DFT-r2SCAN gives FeAu4 (I4/mmm, tetragonal) a mean Bader charge (Fe) of 0.79 e and a mean Bader charge (Au) of -0.20 e.
r2SCAN+rVV10 gives C4H4N6 (Fdd2, orthorhombic) a mean Bader basin volume (C) of 11.0 Å³, a mean Bader basin volume (H) of 5.5 Å³ and a mean Bader basin volume (N) of 12.8 Å³.